formula & space group & case & functional & remark & result \\
\hline
α-Al2O3 & R-3c & Ga on Al's site next to a vacancy of Al, charge 0, spin 3/2, about C1 symmetry & r2SCAN on HSE06 geometries & a state with opposed spins is lower; the ground state is unsure & net spin on all the Al atoms -0.04 electrons; net spin on all the Ga atoms -0.01 electrons; net spin on all the O atoms 3.04 electrons \\
wurtzite aluminum nitride & P6$_3$mc & B$_{Al}$-B$_{Al}$ associate, q = +1, S = 1/2, approximately C1 symmetry & HSE06 & - & net spin on all the Al atoms 0.01 electrons; net spin on all the B atoms -0.01 electrons; net spin on all the N atoms 0.99 electrons \\